First-principles data

- VB₃ [No. 166]: DFT-HSE06 density of states N(E) averaged over approximately E_F ± 0.2 eV 0.168 states/eV per atom, Voigt–Reuss–Hill shear modulus 186.7 GPa, Young's modulus (Voigt–Reuss–Hill average) 450.3 GPa, C11 618.4 GPa, C12 115.8 GPa, C13 184.4 GPa
- cobalt monosilicide [No. 62]: DFT-r2SCAN density of states N(E) averaged over approximately E_F ± 0.2 eV 0.485 states/eV per atom
- In4AuCu [I422]: SOGGA11 density of states N(E) averaged over approximately E_F ± 0.2 eV 0.398 states/eV per atom
- ZrScInAl [No. 139]: DFT (LDA) density of states N(E) averaged over approximately E_F ± 0.2 eV 0.874 states/eV per atom